First-principles data

dication [InF(H₂O)₅]²⁺ in water, octahedral structure, 2S + 1 = 1 | B3LYP-D4/C-PCM with no outer waters | bond length from In to F: 2.023 Å | shortest bond length from In to water: 2.214 Å | longest bond length from In to water: 2.225 Å